According to r2SCAN+rVV10, the band of the O-H stretch of hydrogen-bonded OH bonded to two Hf (the lower in wavenumber of 2 such; one mode per cell) at the reacting site after the step O-H* + Si(nPr)Cl3 → O-Si(nPr)Cl2* + HCl on hydroxylated monoclinic HfO2(-111), with 2.3 terminal OH and 2.3 bridging OH per nm² (1.3 nm² cell) (remark: the product may have lower forms) has a mean length of the stretching bonds of 0.989 Å, a Cartesian force constant between the bond's two atoms (along the bond) of 37.0 eV/Å² and a hydrogen-bond length from H to O of 1.79 Å.

According to rev-vdW-DF2 on r2SCAN+rVV10 geometries, the reaction B-N + H2S → B-SH + H-N of one molecule with one B-N bond in sp²-bonded amorphous BN (at one 1.51 Å bond picked as typical, with the attacked B bonded to 3 N, and the leaving N to 3 B at angles of 102° and 125° to the bond) (remark: the same calculation in r2SCAN+rVV10 missed its lab check on reaction energies; the glass is a bond-switching model; other bonds change too) has a reaction energy (from the free gas and the empty glass, negative if favourable) of 0.92 eV.

According to ωB97M-V/SMD//B3LYP-D4, Si–Ge oxidation by HO2⁻(aq) in SiGe modeled as the SiH2(GeH3)-GeH3 cluster (2 further explicit waters, etchant at 1 mol/L, multistep oxidation) (remark: this method missed its lab check) has an electronic energy of the reactant complex relative to the separated reactants of -23.4 kJ/mol, an electronic energy of the first transition state relative to the separated reactants (Si-O forms) of -26.5 kJ/mol, an electronic energy of the intermediate relative to the separated reactants (adduct) of -43.3 kJ/mol, an electronic energy of the second transition state relative to the separated reactants (Ge-O forms, Si-Ge breaks, O-O breaks and H transfer) of -3.8 kJ/mol and an electronic energy of the product complex relative to the separated reactants of -469.5 kJ/mol.

According to TASK, an As vacancy near the interface of Al2O3 on an As-terminated In0.5Ga0.5As(001) surface (3.8 Å into the In0.5Ga0.5As from interface 1, the upper As-terminated (001) face of In0.5Ga0.5As against Al2O3, at a site bonded to 2 Ga + 2 In) (remark: one site in one model; shallow levels aren't counted; the defect moves or rebonds away from this site; includes a wider rearrangement of the stack) has a stable charge with the Fermi level at the VBM of In0.5Ga0.5As of 1 e and a stable charge with the Fermi level at the CBM of In0.5Ga0.5As of -3 e.

According to CCSD(T)//ωB97X-D3(BJ), the gas-phase ion-pair formation e⁻ + InMe2(iBu) → InMe2⁻ + iBu⁺ (rearranged) + e⁻ (remark: not checked against measurements) has a thermochemical threshold energy at 0 K of 7.91 eV.

At the r2SCAN+rVV10 level, the reaction Y* + 3 F* + H2(g) → Y vacancy + YHF2(g) + HF(g) at a top Y atom (originally bonded to 3 O and 3 F) on F-terminated bixbyite Y2O3(111) (3.1 F nm⁻²) (1.94 nm² cell) (remark: this method missed its lab check on which materials etch) shows an overall reaction energy per atom removed of 11.14 eV.

According to RPBE, pentamolybdenum trisilicide (Mo5Si3) (space group #140) (W5Si3-type structure, in shear on (010) along [001], other stresses relaxed) has a true shear stress (at 1.4% shear strain) of 1.44 GPa, a true shear stress (at 3.5% shear strain) of 3.58 GPa, a true shear stress (at 7% shear strain) of 6.98 GPa, a true shear stress (at 10.5% shear strain) of 10.0 GPa, a true shear stress (at 14% shear strain) of 12.6 GPa and a true shear stress (at 17.5% shear strain) of 14.3 GPa.

At the ωB97M-V/SMD//B3LYP-D4 level, Si–N bond scission by aqueous HF/CH3COOH in the SiN_x model cluster SiF3-N(SiH3)2 (3 further explicit waters, etchant at 1 mol/L, its parts already together, associative path) (remark: this method missed its lab check; the change with temperature is unreliable; another of the molecules may react from a side branch more easily; ωB97M-V's Si-N barriers are far below those from measured etch rates) shows a Gibbs energy barrier at 80 °C (largest rise from the reactants or any minimum reached first) of 38.3 kJ/mol.

According to RPBE, Zn at the coincidence interface of Cu(111) with Al-terminated wurtzite AlN(0001) (one solute atom per 0.72 nm², matched at 13:9 surface cells, rotated by 13.9°, AlN strained by -2.2% and -2.2%) (remark: not checked against measurements; an idealized interface, with no sites tried inside the AlN) has a segregation energy from a substitutional site in bulk Cu (negative if bound) (most stable site) of -0.03 eV.

At the PBEsol level, antimony as a solute on the (110) face of molybdenum (Mo) (space group #229) (unreconstructed, with the step along [1-11], on the vicinal (5 4 -1) surface with terraces 11.5 Å wide, one Sb per 8.1 Å of step, relative to Sb in place of a top-layer Mo atom in the terrace's middle) (remark: not checked against measurements) shows a site energy (in place of a step-edge Mo atom) of -0.49 eV, a site energy (attached to the step as an adatom, with the extra Mo atom at the bulk's energy) of -0.34 eV and a site energy (as an adatom on the terrace, with the extra Mo atom at the bulk's energy) of 0.30 eV.

According to rev-vdW-DF2//r2SCAN+rVV10, the etch step SF4(g) → 2 F (each on 1 In) + SF2 (on 1 P) (SF4 breaking its S-F bond) on bare InP(110) (1.47 nm² cell) (remark: not checked against measurements; the saddle may be that of another motion) has an activation barrier (from the start of the path) of 0.07 eV, a transition-state energy (relative to the separated reactants) of -0.68 eV and a reverse barrier of 0.90 eV.

At the HISS level, N on O's site near the interface of amorphous SiO2 on amorphous InGaZnO4 (5.5 Å into the amorphous SiO2 from interface 1, at a site bonded to 2 Si) (remark: one site in one model; the same calculation in HSE06 missed its lab check) shows a transition level above valence band of amorphous InGaZnO4 (0/-1) of 3.52 eV.

At the PBEsol on HSE06 geometries level, a pair made of substitutional S and substitutional In in germanium (Ge) (at the measured lattice, charge 0, spin 1/2, about C3v symmetry) (remark: the cell is far too small for this state; sensitive to the k-mesh) shows a net spin on all the Ge atoms of 0.94 electrons, a net spin on all the In atoms of 0.01 electrons and a net spin on all the S atoms of 0.05 electrons.

At the HSE06 ΔSCF on r2SCAN geometries level, an In atom (with a share of the trapped electrons; neighbours O at 2.18, 2.48 and 2.50 Å; nearest metal Zn at 3.24 Å; 2.26 Å from the defect) at an O vacancy holding two H (charge 0; as one H on metal and a hydroxyl; the missing O was bonded to 3 In; nearest metals In at 2.0 Å, In at 2.2 Å, In at 2.3 Å, Zn at 3.0 Å and In at 3.2 Å) in non-crystalline InGaZnO4 (remark: not checked against measurements; a learned potential made the glass; includes a lasting rearrangement of the glass) shows a core-level In 3d binding-energy shift (relative to its element's mean in the defect-free film) of -0.55 eV.

According to binary-encounter-Bethe (BEB) theory on G0W0 levels//ωB97X-D3(BJ), gaseous ZnCl(NEt2) (name: chloro(diethylamido)zinc) (remark: this method missed its lab check) has a peak total electron-impact ionization cross section of 20.1 Å².

According to r2SCAN on HSE06 geometries, Hf on Al's site next to Hf on Al's site in wurtzite AlN (space group P63mc) (charge 0, spin 1, about Cs symmetry, nucleus: Al with 4 N at 1.84 to 1.90 Å, 3.19 Å from the atom with the most spin, mean of 2 alike) (remark: the ground state is unsure; the isotropic part lacks core polarization) has an isotropic ²⁷Al hyperfine coupling a of 23.2 MHz and an axial ²⁷Al hyperfine coupling b (A∥ = a + 2b) of 1.34 MHz.

At the r²SCAN level, a Zn atom (bonded to 4 O; 2.87 Å from the defect) at interstitial H (charge -1; as H on metal; nearest metals Zn at 1.7 Å, Ga at 1.9 Å, Ga at 2.8 Å, In at 2.8 Å and Zn at 2.9 Å) in amorphous In-Ga-Zn oxide (In:Ga:Zn = 1:3:6) (remark: such values missed their lab check; a learned potential made the glass; usually not the lowest form at this charge) shows a quadrupole coupling C_Q of ⁶⁷Zn of -17.0 MHz and a field-gradient asymmetry η of 0.85.

According to TASK on r2SCAN+rVV10 geometries, a shorted capacitor of polar (Pca21) HfO2 (111) between Ru(0001) electrodes (6 cation planes thick, hcp Ru strained to fit the film, abrupt single-domain model, polarization counted from cubic fluorite, with 1/2 N added for each outermost cation at its top interface, polarized toward the top interface) (remark: the same calculation in HSE06 missed its lab check) has an electron barrier (interface that the polarization points away from) of 2.67 eV, an electron barrier (interface that the polarization points toward) of 3.04 eV, a hole barrier (interface that the polarization points away from) of 3.19 eV and a hole barrier (interface that the polarization points toward) of 2.81 eV.

At the r²SCAN level, an In atom (bonded to 6 O; 2.80 Å from the defect) at interstitial H (charge +1; as a hydroxyl; nearest metals Zn at 2.4 Å, Zn at 2.4 Å, Zn at 2.5 Å, Zn at 2.6 Å and In at 2.8 Å) in amorphous InZnO_x (In/Zn = 1/2) (remark: such values missed their lab check, which had only other elements; a learned potential made the glass) shows a quadrupole coupling C_Q of ¹¹⁵In of 124 MHz and a field-gradient asymmetry η of 0.14.

At the HSE06 on r2SCAN+rVV10 geometries level, tetragonal (P42/nmc) ZrO2 with Al on 6.25% of the cation sites and Ta on 6.25% of the cation sites (clamped to the polar phase's (001) plane at -2% biaxial strain, in its own lowest orientation, one quasi-random Zr28Al2Ta2O64 cell) (remark: the same calculation in r2SCAN+rVV10 missed its lab check) shows an energy relative to the polar Pca21 film of 4.7 meV per formula unit.

According to rev-vdW-DF2, CH3CH(CH2)CH3(ads) → CH3C(CH2)CH3(ads) + H(ads) on Al3Ta(110) (Al termination, Al precoverage 17.2 nm⁻²) (1.4 nm² cell) (remark: this method missed its lab check on clean surfaces' barriers) has a reverse activation barrier from the separately adsorbed products of 0.68 eV.

At the r2SCAN+rVV10 level, the reaction O-Y(C5H5)2* + H2O → O-Y(C5H5)(OH)* + CpH (co-reactant's ligand exchange; following O-H* + YCp3 → O-Y(C5H5)2* + CpH; the grafted Y is bonded to one O and one OH of the surface) on α-cristobalite SiO2(101) with 4.9 single silanols per nm² (1.63 nm² cell) (remark: not checked against measurements) shows a reaction energy (from the separated reactants to the separated products) of 0.83 eV, a reaction energy (from the separated reactants to the separated products, at the best site found) of 0.00 eV, a reaction energy (from the separated reactants to the adsorbed products, before desorption) of -0.34 eV and a desorption energy of the gaseous product of 1.17 eV.

According to LAK with a full core hole on r2SCAN geometries, an O atom (neighbours In at 2.10 Å (which has 6 O), In at 2.18 Å (5 O), In at 2.21 Å (5 O), In at 2.24 Å (6 O)) in amorphous In2O3 (defect-free, quenched sample 7, 1 eV broadening, energy scale calibrated to ZnO's measured peak) (remark: not checked against measurements; a learned potential made the glass) has a peak cross-section of the O K-edge absorption (1st of 3 peaks) of 1.04 Mb, a peak cross-section of the O K-edge absorption (2nd of 3 peaks) of 0.68 Mb and a peak cross-section of the O K-edge absorption (3rd of 3 peaks) of 0.42 Mb.

According to HISS, a W dopant on a Si site in 3C-silicon carbide (space group #216) (net spin 1 μB at charge +1 and 2 μB at charge 0) (remark: such barriers missed their lab check, and real ones can be far lower) has a classical capture barrier from the configuration-coordinate curves (electron capture at charge +1) of 0.15 eV, a Marcus capture barrier (electron capture at charge +1) of 0.13 eV, a classical capture barrier from the configuration-coordinate curves (hole capture at charge 0) of 1.90 eV and a Marcus capture barrier (hole capture at charge 0) of 1.87 eV.

According to ωB97X-D3(BJ), gaseous TiCl3(hfac)⁺ (doublet, cation of: trichloro(hexafluoroacetylacetonato)titanium) has a highest Hirshfeld spin population on one Cl atom of 0.50 and a Hirshfeld spin population on the hexafluoroacetylacetonato ligand of 0.00.

According to HSE06 on r2SCAN geometries, an O atom (bonded to 1 In and 2 Ga; 2.60 Å from the defect) at an O vacancy holding one H (charge -1; as H on metal; the missing O was bonded to 1 In and 3 Ga; nearest metals Ga at 1.4 Å, Ga at 2.0 Å, Ga at 2.3 Å, In at 3.1 Å and Ga at 3.3 Å) in amorphous In-Ga oxide (In:Ga = 1:2) (remark: such values missed their lab check; a learned potential made the glass; metals trap two of the electrons, and in HSE06 such forms are almost never as stable as charge +1) has a quadrupole coupling C_Q of ¹⁷O of 4.54 MHz.

According to rev-vdW-DF2, an ordered monolayer of the amine C18H39N (R-NH2 → RNH2*, R = octadecyl) on pristine α-Al2O3(1-102) (4.11 molecules per nm², 1 per cell) (remark: not checked against measurements) has a reaction energy per molecule (from the uncoated surface and the gas, negative if favourable) of -3.22 eV and a reaction energy per area (from the uncoated surface and the gas, negative if favourable) of -13.2 eV/nm².

According to binary-encounter-Bethe (BEB) theory on G0W0 levels//ωB97X-D3(BJ), gaseous CuCp(NMe3) (name: (cyclopentadienyl)(trimethylamine)copper) (remark: not checked against measurements) has a total electron-impact ionization cross section at 50 eV of 26.1 Å², a total electron-impact ionization cross section at 70 eV of 28.1 Å², a total electron-impact ionization cross section at 100 eV of 27.9 Å², a total electron-impact ionization cross section at 200 eV of 23.2 Å², a total electron-impact ionization cross section at 500 eV of 14.4 Å² and a total electron-impact ionization cross section at 1000 eV of 8.96 Å².

At the r²SCAN level, a Si dopant on a Hf site in ordered Hf0.5Zr0.5O2 (space group #7) (net spin 1 μB at charge +1 and 0 μB at charge 0) (remark: it has rearranged away from the named sites; from an extrapolated curve; such barriers missed their lab check, and real ones can be far lower) shows a Marcus capture barrier (electron capture at charge +1) of 1.61 eV.

At the one-shot HSE06 on r2SCAN+rVV10 orbitals and geometries level, an unsupported 6-cation-layer (100) slab cleaved from ferroelectric o-HfO2 (Pca21) (polar axis c, 1×2 cell, bare, doped with 2 Nd for Hf and 1 O vacancy per 51 Å² cell, dopants in the second cation layer) (remark: the same calculation in r2SCAN+rVV10 missed its lab check; the doped film is only metastable; the doped film is only metastable with the dopants in the middle; includes a rearrangement of a face with the dopants in the middle) shows a segregation energy from the film's middle (negative if favorable) of -0.150 eV per Nd.

At the rev-vdW-DF2 with HSE06 band edges level, interstitial Cl in YAG (Y3Al5O12) (space group Ia-3d) (with the pure elements as reservoirs) (remark: a lower state may be missing; the guest may have taken a host atom's site; not checked against measurements) shows a most stable charge with Fermi level in mid gap of 0.00 e.

According to rev-vdW-DF2//r2SCAN+rVV10, the etch step (*Ge)GeCl3 → *GeCl + GeCl2(g) (GeCl2 leaving; once the site has reacted with 2 HCl) on Si0.5Ge0.5(100)-(2×1), with one Cl on each dimer atom (at the Ge that starts bonded to Cl at 2.15, Cl at 2.15, Cl at 2.16 and Ge at 2.49 Å, whose 2.15 Å bond breaks, whose 2.49 Å bond breaks, 1.22 nm² cell) (remark: r2SCAN+rVV10 missed its lab check on barriers; includes the strain of a crowded layer; may include the relief of strain in an etched pit; one random arrangement of the alloy) has a reverse barrier (from the adsorbed products) of 0.78 eV.